Calculated properties

crystal, case, theory, remark, "greatest depth of the He (below the host's highest atom, negative above it) [Å]", greatest recoil energy of any of the slab's atoms [eV]
pristine W(100), "one impact of a neutral 25 eV He atom, normal incidence, impact parameter 0.55 Å to a topmost W and 1.49 Å to a second W 1.5 Å below the top, T = 0 K", RPBE molecular dynamics, "not checked against measurements; the slab relaxed to another structure in this functional; one trajectory, not a mean", 0.54, 1.35